When atomic O adsorbed on bare In0.5Ga0.5As(110) (coverage 0.69 per nm²) is calculated with rev-vdW-DF2//r2SCAN+rVV10 (remark: the same calculation in r2SCAN+rVV10 missed its lab check; the alloy is an ordered stand-in; a bond of the surface opens), the ΔE_ads (negative means binding) is -4.77 eV and the Ead referenced to 0.5 O₂ is -1.69 eV.
When gaseous GaMe2(SH)⁺ (doublet, cation of: dimethyl(sulfanyl)gallium) is calculated with ωB97X-D3(BJ), the Hirshfeld charge on Ga is 0.64 e, the sum of Hirshfeld atomic charges within each CH3 ligand is -0.01 e, the q_Hirshfeld(SH) is 0.38 e, the Hirshfeld spin density on Ga is 0.02, the Hirshfeld spin population on each methyl ligand is 0.02 and the Hirshfeld spin population on the sulfanyl ligand is 0.95.
When the sublimation 1/2 Al2(C2H7N2)2(Me)4(s) → AlC4H13N2(g) (C2H7N2 has SMILES CN(C)[NH-]) (hypothetical molecular crystal built by substitution in the Ga analogue's structure, P-1, 1 f.u. in the primitive cell) is calculated with r2SCAN+rVV10//rev-vdW-DF2 (remark: the same calculation in rev-vdW-DF2 missed its lab check on differences between like compounds), the ΔE_sub (static, no vibrations) is 164.7 kJ mol⁻¹ and the ΔH_sub(298 K) is 157.3 kJ mol⁻¹.
When an O atom (bonded to 1 Ga and 3 Zn at 1.87 to 2.08 Å) in amorphous Ga-Zn oxide (Ga:Zn = 1:1) (defect-free, quenched sample 1) is calculated with HSE06 on r2SCAN geometries (remark: such values missed their lab check; a learned potential made the glass), the C_Q(¹⁷O) is 3.10 MHz.
We ran r2SCAN+rVV10 on Hf₀.₅Zr₀.₅O₂ + 6.25 at.% La (cation basis), orthorhombic Pbca, antipolar, with 1.56% of O sites empty to balance the dopant charge (polar-phase (111) in-plane lattice, ε∥ = -2%, this phase in its lowest-energy epitaxial orientation, single quasirandom Hf₁₅Zr₁₅La₂O₆₃ supercell) and found that its cell volume divided by the number of cation sites is 33.15 Å³ and its average biaxial film stress σf (compressive negative) is -8.2 GPa.
When an O atom (bonded to 2 In and 1 Ga at 1.84 to 2.06 Å) in amorphous In-Ga-Zn-O (In:Ga:Zn = 1:1:2) (defect-free, melt-quenched sample 2) is calculated with r2SCAN (remark: such values missed their lab check; a learned potential made the glass), the C_Q(¹⁷O) is 6.29 MHz and the asymmetry ηQ of the quadrupole coupling tensor is 0.52.
We ran rev-vdW-DF2 on substitutional C at a site 4.3 Å below the Rh(111) surface (C shifts off the site during geometry optimization) and found that its z(C) − z(top atoms of clean surface) is -5.36 Å, its off-site displacement of C is 1.81 Å, its shortest C–Rh distance is 1.97 Å, its Bader charge on C is -0.44 e and its max. host atom displacement is 0.09 Å.
We ran r2SCAN+rVV10 on La,Cl-codoped t-ZrO₂ (P42/nmc) with 3.12% La on the cation sublattice and 1.56% Cl on the anion sublattice (stress-free, Zr₃₁LaO₆₃Cl SQS supercell, one configuration) (remark: the tetragonal cell is distorted, and is tetragonal only on average) and found that its Bader charge of La (average) is 2.15 e, its Bader charge of Zr (average) is 2.69 e, its Bader charge of O (average) is -1.35 e and its Bader charge of Cl (average) is -0.71 e.
When F in place of one Si atom in the top plane of the Ru/Si-terminated CsCl-type RuSi(110) surface (F shifts off the site during geometry optimization) is calculated with rev-vdW-DF2 (remark: this method missed its lab check on pure metals), the F-for-Si substitutional energy with μ(F) = E(HF, gas) − ½E(H₂, gas) and μ(Si) = E(solid Si) per atom is 1.42 eV and the impurity segregation energy, E(this site) − E(same site type 4.2 Å deep) is -2.27 eV.
We ran r2SCAN+rVV10 on the reaction Si-C + H2S → Si-SH + H-C of one molecule with one Si-C bond in hydrogenated amorphous silicon carbonitride (SiCN:H) with 39% H (modelled as Si36N22C28H54) (at the bond with the lowest transition state found) (remark: barely checked against measurements; the glass is a bond-switching model; probably about 0.2 eV too low, to judge by coupled cluster on molecules; a higher saddle may lie on the way) and found that its activation energy relative to the molecule's lowest-energy state next to the bond is 1.10 eV.
We ran optB88-vdW//rev-vdW-DF2 on SiHF₂(a) → SiHF(a) + F(a) on the Ru(0001) facet (remark: not checked against measurements; a bond is so stretched that an adsorbate may be little more than its pieces) and found that its surface reaction energy ΔE, each adsorbate in its own cell is 0.89 eV.
When gaseous Co(SiH3)(CO)3 (name: tricarbonyl(silyl)cobalt) is calculated with binary-encounter-Bethe (BEB) theory on Hartree-Fock orbitals with an ωB97M-V threshold (remark: not checked against measurements; its ionization threshold is unsure; Hartree-Fock's electronic state may differ from DFT's), the maximum total EI cross section is 14.1 Å² and the E(σ_max) for electron-impact ionization is 96 eV.
When the fcc/C40 interface with Ir(111) ∥ NbSi₂(0001) (ordered bottom → top, 3:1 lateral supercell, strained ≤0.9%, close-packed directions in parallel) is calculated with PBEsol + Landauer transport (remark: the same calculation in r2SCAN missed its lab check on sharp joins of pure metals; an idealized interface), the RA is 2.22 fΩ m², the 1 − T̄ for electrons incident from the lower Ir (T̄ = mean transmission probability) is 86.4 %, the ⟨R⟩ from the top NbSi₂ side is 28.3 % and the conductance per area from the Landauer formula is 0.2578 ×10¹⁵ S/m².
We ran r2SCAN+rVV10 on atomic F on AlN(0001) with three OH and one H₂O per four top Al atoms (adsorbate density 1.00 nm^-2) (remark: not checked against measurements; the slab has an unscreened polarization field; the surface is metastable, as it has a lower form; a bond of the surface opens) and found that its ΔE_ads (negative means binding) is -2.17 eV and its Ead referenced to 0.5 F₂ is -1.31 eV.
We ran r2SCAN ΔSCF on r2SCAN+rVV10 geometries on a Cl atom (bonded to Ta; Cl-Ta 2.25 Å) of intact adsorbed TaCl5 on (2×1)-reconstructed Si(100) surface with each dimer atom capped by one H (0.85 nm⁻² coverage) (remark: its lab check passed, but had no case like this) and found that its Cl 2p3/2 core-level binding energy (CLBE, from the surface's pre-adsorption vacuum level, aligned to one measured peak) is 204.57 eV.
We ran r2SCAN on Rh_ad on Si-terminated RhSi(001) (MnP prototype) (bulk-terminated, minimum-surface-energy termination) (remark: not checked against measurements; its lowest form is Si vacancy plus Si adatom plus Rh adatom; may depend on the cell's size; may not be converged with the cell's size; this ideal face wouldn't be stable in equilibrium) and found that its Vineyard pre-exponential factor of the jump rate along [010] is 22 THz and its magnitude of the imaginary frequency at the saddle point, along [010] is 2.6 THz.